{"formula": "monoclinic Ta₅Nb", "sg": "P2/m", "case": "uniaxially strained by -2.4% along [001]", "xc": "revPBE", "remark": "doubtful: it includes the strain energy of another functional's geometry", "energy relative to the unstrained cell [meV/atom]": 14.16}
{"formula": "tetragonal Cu₂InGaSe₄", "sg": "I-4", "case": "+3% biaxial (001) strain at constant perpendicular cell length", "xc": "DFT (PBE)", "energy relative to the unstrained cell [meV/atom]": 14.92, "mean in-plane stress, positive in tension [GPa]": 3.211}
{"formula": "Ga2Al4AsPSb4", "sg": "P3m1", "case": "-1.6% biaxial strain in the (0001) plane", "xc": "DFT (PBE)", "energy relative to the unstrained cell [meV/atom]": 5.606, "mean in-plane stress, positive in tension [GPa]": -2.056}
{"formula": "ZnO", "sg": "F-43m", "case": "+1.6% uniaxial strain along [111]", "xc": "PET-MAD-S 1.6+D3(BJ) (machine-learned potential)", "energy relative to the unstrained cell [meV/atom]": 1.566, "uniaxial stress, positive in tension [GPa]": 2.772}
{"formula": "trigonal Cd₆S₃Se₂Te", "sg": "P3m1", "case": "(0001) in-plane biaxial strain of -0.75%", "xc": "Stillinger-Weber (force field)", "energy relative to the unstrained cell [meV/atom]": 1.098, "mean in-plane stress, positive in tension [GPa]": -0.882}
{"formula": "rutile TiO2", "sg": "P42/mnm", "case": "-0.5% biaxial strain in the (001) plane", "xc": "GFN1-xTB (tight binding)", "energy relative to the unstrained cell [meV/atom]": 0.363, "mean in-plane stress, positive in tension [GPa]": -1.259}
{"formula": "tetragonal VNbO₄", "sg": "I-4m2", "case": "+1% biaxial (001) strain at constant perpendicular cell length", "xc": "MACE-MPA-0 (machine-learned potential)", "energy relative to the unstrained cell [meV/atom]": 3.399, "mean in-plane stress, positive in tension [GPa]": 4.087}
{"formula": "YSc2In2N5", "sg": "Imm2", "case": "-2% biaxial strain in the (001) plane", "xc": "MACE-MPA-0 (machine-learned potential)", "energy relative to the unstrained cell [meV/atom]": 13.03, "mean in-plane stress, positive in tension [GPa]": -8.318}
{"formula": "monoclinic PbBi", "sg": "C2/m", "case": "(001) in-plane biaxial strain of +0.8%", "xc": "PET-OMAD-S (machine-learned potential)", "remark": "doubtful: it relaxed to a cell whose proportions differ from the given one's by over 8%", "energy relative to the unstrained cell [meV/atom]": 0.731, "mean in-plane stress, positive in tension [GPa]": 0.438}
{"formula": "trigonal Ga₂AlSbAs₂", "sg": "P3m1", "case": "-3% uniaxial deformation along [11-20], cell otherwise fixed", "xc": "PET-OMat-S+D3(BJ) (machine-learned potential)", "energy relative to the unstrained cell [meV/atom]": 7.990, "uniaxial stress, positive in tension [GPa]": -3.452}
{"formula": "Al4Te2SeS", "sg": "P3m1", "case": "+1.5% biaxial strain in the (0001) plane", "xc": "CHGNet 0.3.0+D3(BJ) (machine-learned potential)", "energy relative to the unstrained cell [meV/atom]": 2.870, "mean in-plane stress, positive in tension [GPa]": 0.868}
{"formula": "rhombohedral TaNb₂N₃", "sg": "R32", "case": "(0001) in-plane biaxial strain of -1%", "xc": "PET-MAD-S 1.6 (machine-learned potential)", "energy relative to the unstrained cell [meV/atom]": 4.531, "mean in-plane stress, positive in tension [GPa]": -6.624}